Calculated properties

1. ZnInGaO4 (R3m), Zr(Zn), ordered model, q = +2, n_def = 1×10²⁰ cm⁻³, without phonon-carrier scattering: PBEsol (partly with r2SCAN force constants) + T-matrix and Boltzmann transport (remark: the same calculation in r2SCAN missed its lab check on dopants that give free carriers; the defect's scattering is probably a little low; the real, disordered material conducts heat much less well) in-plane (⊥ c) lattice thermal conductivity at 300 K 22.4 W m-1 K-1, lattice thermal conductivity along the c axis at 300 K 17.0 W m-1 K-1
2. a-HfO2 slab with 6.7 surface OH per nm², reaction O-H* + Hf(NMe2)4 → O-Hf(NMe2)3* + HNMe2 (Hf(NMe2)4 = tetrakis(dimethylamido)hafnium) at a full inhibitor layer of butanethiol (bound by BuSH + OH* → C4H9S* + H2O; 3.3 per nm²), less one molecule per cell,, supercell area 1.19 nm², p_gas = 10 Pa: transition-state theory on rev-vdW-DF2//r2SCAN+rVV10 (remark: not checked against measurements; an unconfirmed saddle; one patch of a glass that a learned potential made; with estimated vibrations) decadic logarithm of the reverse reaction rate constant, k in s⁻¹, at 250 °C 8.7, log10 of the probability of reaction per gas-surface collision at 250 °C -2.7
3. fragmentation of an isolated SiCl(NH2)3 molecule into SiCl(NH2)2⁻ and NH2 upon electron attachment: B2GP-PLYP-D3(BJ)//ωB97X-D3(BJ) (remark: not checked against measurements) 0 K thermochemical threshold energy 3.23 eV
4. hydroxylated (0001) surface of α-Al2O3 with a bridging OH density of 15.3 nm⁻², reaction O-H* + MoCl5 → O-MoCl4* + HCl (first ligand exchange), in-plane supercell area 1.37 nm²: HSE06-D3(BJ)//r2SCAN+rVV10 (remark: r2SCAN+rVV10 missed its lab check on barriers) activation energy from an intermediate 0.53 eV, ΔE‡ measured from the infinitely separated reactants -1.42 eV, backward barrier from an intermediate 0.83 eV, maximum uphill energy along the full pathway through desorption, from any state to any later one 0.67 eV
5. interstitial chlorine in amorphous indium gallium zinc oxide (In:Ga:Zn = 4:2:3), at a site where it rests at charge -1 as a chloride ion, with Cl bonded to Zn at 2.62 Å, In at 2.67 Å, Zn at 2.76 Å, In at 2.81 Å, In at 2.97 Å, Fermi level at the conduction band minimum, against ½Cl2: HISS (remark: a learned potential made the glass; not checked against measurements; one site in one model) defect formation energy E^f[X^q] for q = -1 -1.88 eV
6. atomistic model 2 of the all-amorphous SiO2-on-InGaZnO4 stack, Mg on Ga's site with added H (charge 0; 4.3 Å into the amorphous InGaZnO4 from the interface; nearest its centre are O at 1.1 Å, H at 1.5 Å and Mg at 1.5 Å) in a stack: PBEsol on HSE06 geometries (remark: atoms' shifts narrowly missed their lab check; one small model of the interface) defect-induced initial-state O 1s CLS of a single atom at 3.6 Å from the centre of the defect 0.21 eV, defect-induced initial-state Zn 2p CLS of a single atom at 3.8 Å from the centre of the defect 0.29 eV, defect-induced initial-state Zn 2p CLS of a single atom at 4.2 Å from the centre of the defect -0.15 eV, defect-induced initial-state In 3d CLS of a single atom at 4.2 Å from the centre of the defect 0.11 eV, defect-induced initial-state O 1s CLS of a single atom at 4.5 Å from the centre of the defect -0.03 eV
7. low quartz (SiO2), F(i), charge 0, spin 1/2, about C1 symmetry, nucleus: Si with 4 O at 1.59 to 1.62 Å, 3.63 Å from the atom with the most spin: r2SCAN on HSE06 geometries (remark: the isotropic part lacks core polarization) isotropic hyperfine interaction with the ²⁹Si nucleus -7.78 MHz, ²⁹Si anisotropic HFCC A_aniso (A∥ = A_iso + 2A_aniso) -1.65 MHz
8. a-InGaZnO (In:Ga:Zn = 3:1:2), In atom (bonded to 5 O; 3.09 Å from the defect) at interstitial H (charge -1; as H on metal; nearest metals In at 1.7 Å, In at 3.1 Å, In at 3.3 Å, Ga at 3.6 Å and Zn at 3.7 Å): HSE06 on r2SCAN geometries (remark: such values missed their lab check, which had only other elements; a learned potential made the glass; usually not the lowest form at this charge) ¹¹⁵In quadrupolar coupling constant C_Q -238 MHz
9. gaseous MoCpF2, name: (cyclopentadienyl)difluoromolybdenum: ωB97X-D3(BJ) (remark: a ground state's spin is unsure) shortest centre–ligand Mo–C bond distance 2.325 Å, longest Mo(center)–C(ligand) distance 2.368 Å, centre-to-ligand Mo–F distance 1.914 Å, angle at Mo between the Cp ring center and F 135 deg, angle between two Mo–F bonds 89 deg
10. hydroxylated monoclinic ZrO2(-111), with 4.5 bridging OH per nm², band of the skeletal bend at Zr bonded to seven O (mixed with the skeletal bend at Mo bonded to Cl and four O; 3 modes per cell) at the reacting site after the step O-H* + MoO2Cl2 → O-MoO2Cl* + HCl, 1.3 nm² cell: DFT (PBEsol) (remark: such values missed their lab check in r2SCAN+rVV10; the product may have lower forms; less sure, as it couples to atoms that were held) harmonic vibrational frequency (intensity-weighted average) 492 cm-1
11. the reaction SiCl2I* → SiClI* + Cl* on Si-terminated TaSi2(10-12): RPBE//rev-vdW-DF2 energy barrier for the surface reaction from the adsorbed initial state 0.16 eV
12. Ce-doped polar orthorhombic Hf0.5Zr0.5O2 (Pca2₁) with Ce on 6.25% of cation sites, at zero stress, single quasirandom Hf15Zr15Ce2O64 supercell without domain walls, tensor axes: 1 long axis, 3 along P (P = 0 in fluorite): r2SCAN+rVV10 electronic (clamped-ion) part of the piezoelectric coefficient e33 0.64 C/m2, e33^int -2.25 C/m2, clamped-ion component C33 of the elastic tensor 430 GPa